Simulation summary

With HSE06, we obtain for ZrSn3Te5Se3 in P1 (remark: doubtful: it includes the strain energy of another functional's geometry) a ZrSn$_3$Se$_8$–ZrSn$_3$Te$_8$ mixing energy (P2/m endmembers as reference) of 2.217 meV atom⁻¹.